Compound & Symmetry & Theory & Calculated band-gap energy (incl. SOC) [eV] \\
\hline
SrNi$_2$Bi$_2$ & I4/mmm, No. 139 & HSE06 & 0.00 \\